When the gas-phase dissociative ionization e⁻ + InMe2(OH) → InMe(OH) + CH3⁺ + 2 e⁻ is calculated with PBE0-D3(BJ)//ωB97X-D3(BJ) (remark: not checked against measurements), the thermochemical threshold energy at 0 K is 12.52 eV. When H interstitial in amorphous Ga-Zn-O (Ga:Zn = 1:5) (avg. over sites) is calculated with HISS + transition-state theory with r2SCAN prefactors (remark: a learned potential made the glass; not checked against measurements; a larger cell would probably lower r2SCAN's barrier at most sites), the log10 of the lowest-barrier hop's rate per second (charge -1, from H on metal to a hydroxyl, at 100 °C) is -2.8, the log10 of the lowest-barrier hop's rate per second (charge -1, from H on metal to a hydroxyl, at 250 °C) is 1.7 and the log10 of the lowest-barrier hop's rate per second (charge -1, from H on metal to a hydroxyl, at 400 °C) is 4.3.